Calculated properties

CuTi2SbO6 [Amm2] was studied in r2SCAN+rVV10, where its max. atomic moment equals 0.46 μB, its saturation magnetization equals 0.06 T, its absolute value of the spin polarization at E_F equals 84 % and its energy of the lowest non-ferromagnetic order relative to the ferromagnetic state equals 21 meV per magnetic atom.
Within r2SCAN meta-GGA, trigonal La₅YGe₄ [P312] (remark: the magnetic order is undecided) is found to have a max. atomic moment of 0.18 μB, a saturation magnetization of 0.06 T and an absolute value of the spin polarization at E_F of 36 %.
rhombohedral Cu₄V₃O₈ [R3] was studied in r2SCAN+U (remark: the magnetic order is undecided), where its max. atomic moment equals 0.79 μB, its saturation magnetization equals 0.21 T and its energy of the lowest non-ferromagnetic order relative to the ferromagnetic state equals 0.0 meV per magnetic atom.
tetragonal Fe₅Co₃Ni₂ [P4/mmm] was studied in r2SCAN meta-GGA, where its max. atomic moment equals 3.10 μB, its saturation magnetization equals 2.25 T, its absolute value of the spin polarization at E_F equals 68 % and its energy of the lowest non-ferromagnetic order relative to the ferromagnetic state equals 24 meV per magnetic atom.
tetragonal Mn₈Al₄B₈PoO₂₄S [P4̄2m] was studied in r2SCAN+U, where its max. atomic moment equals 4.15 μB, its saturation magnetization equals 0.00 T and its energy of the lowest non-ferromagnetic order relative to the ferromagnetic state equals -16 meV per magnetic atom.
Within r2SCAN meta-GGA, Pt2Au2IrO5 [P2/m] (remark: the magnetic order is undecided) is found to have a max. atomic moment of 0.28 μB, a saturation magnetization of 0.03 T, an absolute value of the spin polarization at E_F of 4 % and an energy of the lowest non-ferromagnetic order relative to the ferromagnetic state of 0.0 meV per magnetic atom.
Within r2SCAN meta-GGA, trigonal Pr₅GdO₈ [P3m1] (remark: 4f moments left out) is found to have a max. atomic moment of 6.89 μB, a saturation magnetization of 0.00 T and an energy of the lowest non-ferromagnetic order relative to the ferromagnetic state of -17 meV per magnetic atom.
Within r2SCAN meta-GGA, tetragonal CaNdNi₆ [P4/mmm] (remark: 4f moments left out; the magnetic order is undecided) is found to have a max. atomic moment of 0.50 μB, a saturation magnetization of 0.00 T, an absolute value of the spin polarization at E_F of 0.00 % and an energy of the lowest non-ferromagnetic order relative to the ferromagnetic state of -2 meV per magnetic atom.
Within r2SCAN meta-GGA, CuMgAuO2 [Amm2] (remark: the magnetic order is undecided) is found to have a max. atomic moment of 0.60 μB, a saturation magnetization of 0.00 T and an absolute value of the spin polarization at E_F of 12 %.
monoclinic NiAu₄S₃ [Pm] was studied in r2SCAN+rVV10 (remark: the magnetic order is undecided), where its max. atomic moment equals 0.30 μB, its saturation magnetization equals 0.00 T, its absolute value of the spin polarization at E_F equals 4 % and its energy of the lowest non-ferromagnetic order relative to the ferromagnetic state equals -11 meV per magnetic atom.
PbMnZrO5 [C2/m] was studied in r2SCAN+U+rVV10 (remark: the magnetic order is undecided), where its max. atomic moment equals 2.66 μB, its saturation magnetization equals 0.33 T and its energy of the lowest non-ferromagnetic order relative to the ferromagnetic state equals 0.0 meV per magnetic atom.
Within GGA-PBEsol, rhombohedral Ti₄Mn₄Al [R3̄] is found to have a max. atomic moment of 1.07 μB, a saturation magnetization of 0.28 T, an absolute value of the spin polarization at E_F of 45 % and an energy of the lowest non-ferromagnetic order relative to the ferromagnetic state of 17 meV per magnetic atom.
triclinic VMoS₄F [P1̄] was studied in r2SCAN+rVV10 (remark: the magnetic order is undecided), where its max. atomic moment equals 1.21 μB and its saturation magnetization equals 0.14 T.
triclinic CaMnO(SeO₃) [P1] was studied in r2SCAN+U, where its max. atomic moment equals 4.19 μB, its saturation magnetization equals 0.07 T and its energy of the lowest non-ferromagnetic order relative to the ferromagnetic state equals -69 meV per magnetic atom.
hexagonal BaTa₃Zn₅ [P6/mmm] was studied in r2SCAN meta-GGA (remark: the magnetic order is undecided), where its max. atomic moment equals 0.20 μB, its saturation magnetization equals 0.02 T, its absolute value of the spin polarization at E_F equals 5 % and its energy of the lowest non-ferromagnetic order relative to the ferromagnetic state equals 0.0 meV per magnetic atom.
monoclinic AlRuVO₅ [P2/c] was studied in r2SCAN+U (remark: the magnetic order is undecided), where its max. atomic moment equals 0.99 μB, its saturation magnetization equals 0.00 T and its absolute value of the spin polarization at E_F equals 0.00 %.
tetragonal AgCd₂(PO₄)₂ [I4cm] was studied in r2SCAN meta-GGA, where its max. atomic moment equals 0.40 μB, its saturation magnetization equals 0.00 T and its energy of the lowest non-ferromagnetic order relative to the ferromagnetic state equals -58 meV per magnetic atom.
Within r2SCAN meta-GGA, Ce2Mn3CoB12 [Pmm2] is found to have a max. atomic moment of 1.85 μB, a saturation magnetization of 0.00 T, an absolute value of the spin polarization at E_F of 0.00 % and an energy of the lowest non-ferromagnetic order relative to the ferromagnetic state of -84 meV per magnetic atom.
monoclinic RuV₂O₆ [P2₁] was studied in r2SCAN+U, where its max. atomic moment equals 0.83 μB and its saturation magnetization equals 0.00 T.
Within r2SCAN meta-GGA, tetragonal SrMn₂Co₂GaAl₂As [P4mm] is found to have a max. atomic moment of 3.62 μB, a saturation magnetization of 0.00 T, an absolute value of the spin polarization at E_F of 0.00 % and an energy of the lowest non-ferromagnetic order relative to the ferromagnetic state of -95.6 meV per magnetic atom.
Within r2SCAN meta-GGA, tetragonal HfFe₄Al₈ [I4/mmm] is found to have a max. atomic moment of 1.84 μB, a saturation magnetization of 0.40 T, an absolute value of the spin polarization at E_F of 16 % and an energy of the lowest non-ferromagnetic order relative to the ferromagnetic state of 9 meV per magnetic atom.
Within r2SCAN meta-GGA, Mn3CrO6 [Ia-3] is found to have a max. atomic moment of 3.28 μB, a saturation magnetization of 0.00 T and an energy of the lowest non-ferromagnetic order relative to the ferromagnetic state of -16 meV per magnetic atom.
Within r2SCAN+rVV10, triclinic CrNbRuSe₆ [P1̄] is found to have a max. atomic moment of 2.71 μB, a saturation magnetization of 0.00 T, an absolute value of the spin polarization at E_F of 0.00 % and an energy of the lowest non-ferromagnetic order relative to the ferromagnetic state of -8 meV per magnetic atom.
rhombohedral SrNi₄O₈ [R3̄m] was studied in r2SCAN+U, where its max. atomic moment equals 1.68 μB, its saturation magnetization equals 0.00 T and its energy of the lowest non-ferromagnetic order relative to the ferromagnetic state equals -3 meV per magnetic atom.
Within r2SCAN meta-GGA, triclinic GeRuSiO₆ [P1] is found to have a max. atomic moment of 1.23 μB and an absolute value of the spin polarization at E_F of 8 %.
tetragonal Fe₄Be₃Si [I4/mcm] was studied in GGA-PBEsol, where its max. atomic moment equals 1.40 μB, its saturation magnetization equals 0.82 T, its absolute value of the spin polarization at E_F equals 25 % and its energy of the lowest non-ferromagnetic order relative to the ferromagnetic state equals 15 meV per magnetic atom.
monoclinic Nb₅Co₄Ge [C2/m] was studied in r2SCAN meta-GGA (remark: the magnetic order is undecided), where its max. atomic moment equals 1.89 μB, its saturation magnetization equals 0.27 T, its absolute value of the spin polarization at E_F equals 1 % and its energy of the lowest non-ferromagnetic order relative to the ferromagnetic state equals -4 meV per magnetic atom.
Within r2SCAN meta-GGA, orthorhombic Fe₈GaGe₂ [Immm] is found to have a max. atomic moment of 2.65 μB, a saturation magnetization of 1.66 T, an absolute value of the spin polarization at E_F of 10 % and an energy of the lowest non-ferromagnetic order relative to the ferromagnetic state of 53 meV per magnetic atom.
orthorhombic ordered NiTe₀.₅S₀.₅ [Pmmn] was studied in r2SCAN+rVV10, where its max. atomic moment equals 1.02 μB, its saturation magnetization equals 0.00 T and its absolute value of the spin polarization at E_F equals 0.00 %.
Within r2SCAN meta-GGA, tetragonal LiGdHfO₄ [P4₁22] is found to have a max. atomic moment of 6.84 μB, a saturation magnetization of 0.00 T and an energy of the lowest non-ferromagnetic order relative to the ferromagnetic state of -2 meV per magnetic atom.
Within r2SCAN meta-GGA, tetragonal RaTi₂Sb₂ [I4/mmm] is found to have a max. atomic moment of 1.35 μB, a saturation magnetization of 0.00 T, an absolute value of the spin polarization at E_F of 0.00 % and an energy of the lowest non-ferromagnetic order relative to the ferromagnetic state of -36 meV per magnetic atom.
hexagonal NiTi₂NbN₅ [P6̄m2] was studied in r2SCAN meta-GGA (remark: the magnetic order is undecided), where its max. atomic moment equals 0.35 μB, its saturation magnetization equals 0.00 T, its absolute value of the spin polarization at E_F equals 0.00 % and its energy of the lowest non-ferromagnetic order relative to the ferromagnetic state equals -4 meV per magnetic atom.